Computed values

compound & case & theory & remark & result \\
\hline
I-42d CdSnP$_2$(100)/F-43m CdS(100) interface, fit 2 & - & r²SCAN+rVV10 with HSE06 band edges & not checked against measurements & valence band offset of CdSnP$_2$ with respect to CdS 1.31 eV; conduction band offset of CdSnP$_2$ with respect to CdS 0.40 eV \\
I41/amd Sn(101) on P-3m1 Sm2O2S(0001) & - & r²SCAN+rVV10 & - & shortest interatomic distance across the interface 2.29 Å; interface dipole barrier 0.99 eV \\
P6$_3$mc ZnO(11-20)/I4$_1$/a SrWO$_4$(001) interface & - & r²SCAN+rVV10 with HSE06 band edges & - & valence band offset of ZnO with respect to SrWO$_4$ 1.20 eV; conduction band offset of ZnO with respect to SrWO$_4$ -2.23 eV \\
R-3m PtCoO$_2$(01-12) deposited on R-3m ScAlCO(10-11) & - & r²SCAN+rVV10 & this method failed a lab check: work of separation & work of separation per unit area 1.75 J m-2 \\
interface between Rh(001) and corundum-type Al$_2$O$_3$(0001) & - & r²SCAN+rVV10 & this method failed a lab check: a work of adhesion's change between two substrates & interface separation energy 1.41 J m-2; work of adhesion (lesser of the work of separation and twice the metal surface energy) 1.41 J m-2; contact angle 123 degrees \\
Pm-3m FeCo(110) deposited on Fd-3m ZnCr$_2$O$_4$(110) & - & r²SCAN+rVV10 & - & shortest interatomic distance across the interface 1.90 Å; interface dipole barrier -0.15 eV \\
Fdd2 TiP$_2$S$_6$(100)/Cmcm Ta$_3$N$_5$(110) interface & - & r²SCAN+rVV10 with HSE06 band edges & - & valence band offset of TiP$_2$S$_6$ with respect to Ta$_3$N$_5$ -1.12 eV; conduction band offset of TiP$_2$S$_6$ with respect to Ta$_3$N$_5$ -1.03 eV \\
P63/mmc Hf(0001) on P-6m2 NbN(10-11) & - & r²SCAN+rVV10 & - & work of separation per unit area 4.00 J m-2; shortest interatomic distance across the interface 2.32 Å; contact potential V$_c$ 1.05 eV \\
Mg(0001) on MgB2(10−11) (aluminium diboride structure) & - & r²SCAN+rVV10 & - & interface separation energy 1.84 J m-2; work of adhesion (lesser of the work of separation and twice the metal surface energy) 1.33 J m-2; contact angle 0 degrees; vertical distance across the interface 1.93 Å \\
Zn substituting for Al, Ga or In at the In$_{0.5}$Al$_{0.5}$As/In$_{0.5}$Ga$_{0.5}$As(001) interface & 1.44×10¹⁴ per cm² & HSE & - & segregation energy E$_{seg}$ from the In$_{0.5}$Ga$_{0.5}$As interior 0.03 eV; segregation energy E$_{seg}$ from the In$_{0.5}$Al$_{0.5}$As interior -0.14 eV; ΔE for solute transfer (bulk In$_{0.5}$Ga$_{0.5}$As → bulk In$_{0.5}$Al$_{0.5}$As) 0.17 eV \\
crystalline Pt$_3$Ti gate on a-HfSiO$_4$, with 4.5 O/nm² at the interface & - & r²SCAN & a learned potential made the glass & metal work function after separation from the dielectric 5.351 eV; unrelaxed W$_{ad}$ 2.312 J m-2 \\
Pd$_2$Ge on a SiGe(110) substrate & - & r²SCAN & - & interfacial energy 0.95 J m-2 \\
I41/amd MoB(001) on R-3m SrNiF6(11-20) & - & r²SCAN+rVV10 & this method failed a lab check: work of separation & work of separation per unit area 2.09 J m-2 \\
Rh$_2$Si on a CdTe(110) substrate & - & r²SCAN with HSE06 band edges & this method failed a lab check: a barrier's change between two contacts on one III–V crystal; this method failed a lab check: a barrier's change between two nitrides or other such compounds on Si or Ge & barrier height Φ$_{Bn}$ 0.23 eV; barrier height Φ$_{Bp}$ 1.01 eV \\
P6/mmm TaB2(10-11) on I41/amd TbVO4(110) & - & r²SCAN+rVV10 with HSE06 band edges & this method failed a lab check: a barrier's change between two metals on one substrate; 4f levels left out & barrier height Φ$_{Bn}$ 0.42 eV; barrier height Φ$_{Bp}$ 4.03 eV \\
Fm-3m PbSe(100) deposited on Pnnm CaCl$_2$(010) & - & r²SCAN+rVV10 & - & work of separation per unit area 0.21 J m-2; shortest interatomic distance across the interface 3.25 Å; interface dipole barrier -0.61 eV \\